Simulation summary

ZB GaAs, Pt substitutional on Ga (PtGa), charge -2, spin 1/2, about Cs symmetry, nucleus: As with 3 Ga at 2.40 to 2.43 Å and 1 Pt at 2.41 Å, 2.41 Å from the atom with the most spin, mean of 2 alike; DD-PBE0 on HSE06 geometries; arsenic-75 quadrupolar coupling constant C$_{Q}$ -62.6 MHz; spin-up minus spin-down electron count in the atom's Voronoi cell 0.045 electrons